Computed values

[GGA-PBE] BaSrGe₂S₆ (#187): V/N = 23.6 Å3/atom
[GGA-PBEsol] HfTi3N4 (Pm-3m): V/N = 9.9 Å3/atom
[DFT-LDA] SrGaAlTe4 (I222): V/N = 31.0 Å3/atom
[GGA-PBEsol] PbSnS2 (Pmm2): V/N = 24.9 Å3/atom
[SevenNet-l3i5 (machine-learned potential)] ordered Zr₀.₈Hf₀.₂O₂ (#166), at 8 GPa: V/N = 10.9 Å3/atom
[SevenNet-l3i5 (machine-learned potential)] TiNbGa₂ (#47): V/N = 16.1 Å3/atom
[GGA-PBE] Ga₂Al₂P₃As (#8), +1.5% uniaxial deformation along [001]: V/N = 21.7 Å3/atom
[GGA-PBEsol] Pb2ZrHfO6 (R3m): V/N = 14.3 Å3/atom